HSE06 gives ZnBe3Te4 (space group I-42m) a calculated energy band gap of 2.75 eV.
HSE06 gives Cs4K2(O2)3 (space group Amm2) a calculated energy band gap of 3.72 eV.
r²SCAN+rVV10 gives GaB2F7 (space group Cm) a calculated energy band gap of 6.00 eV.
G0W0 with spin-orbit coupling gives NaIO3 (sodium iodate) (space group Pnma) a calculated energy band gap of 6.17 eV.
HSE06 gives BiInO3 (space group R3c) a calculated energy band gap of 4.26 eV.
HSE06 predicts that Sr2CdO2Cl2 (space group C2/m) has a calculated energy band gap of 4.75 eV.
HSE06 gives ScSBr (space group Cmcm) a calculated energy band gap of 3.22 eV.
PBEsol gives Pd2Cu3Hg4In (space group P4/mmm) a calculated energy band gap of 0.00 eV.
rev-vdW-DF2 predicts that KAs4O6Br (space group P6/mmm) has a calculated energy band gap of 2.95 eV.
DD-r²SCANH with spin-orbit coupling gives ordered Ga0.5Al0.5As (space group P-4m2) a calculated energy band gap of 2.06 eV.
HSE06 predicts that CaZn4O5 (space group I-4) has a calculated energy band gap of 3.04 eV.
HSE06 gives orthorhombic strontium uranate a calculated energy band gap of 4.04 eV.
r²SCAN predicts that Mg2Ir5CuB2 (space group P4/mbm) has a calculated energy band gap of 0.00 eV.
HSE06 gives cubic perovskite BaNbO3 (space group Pm-3m) a calculated energy band gap of 0.00 eV.
HSE06 predicts that Na2WO4 (sodium tungstate) (space group C2/c) has a calculated energy band gap of 5.44 eV.
r²SCAN gives Zr4PtCd (space group P4/mmm) a calculated energy band gap of 0.00 eV.
HSE06+D3 predicts that TaON (tantalum oxynitride) (space group I41md) has a calculated energy band gap of 2.62 eV. In the lab, TaON (β) shows a band gap of 2.4 eV.
DD-RSH-CAM with spin-orbit coupling gives MgGa2Te4 (space group I-42m) a calculated energy band gap of 1.36 eV.
PBE gives KCeNi2Sb2 (space group P-3m1) a calculated energy band gap of 0.00 eV.
an optimally tuned hybrid with spin-orbit coupling gives RbIF2 (space group C2/m) a calculated energy band gap of 6.38 eV.
HSE06 predicts that pyrite-type platinum diarsenide has a calculated energy band gap of 0.62 eV. Experimentally, it has a band gap of 0.55 eV.
HSE06 gives CuHgSeI (space group Pna21) a calculated energy band gap of 1.59 eV.
HSE06 gives Cs2LiNbS4 (space group P-1) a calculated energy band gap of 3.40 eV.
HSE06 gives CaPbF6 (calcium hexafluoroplumbate) (space group R-3) a calculated energy band gap of 5.82 eV.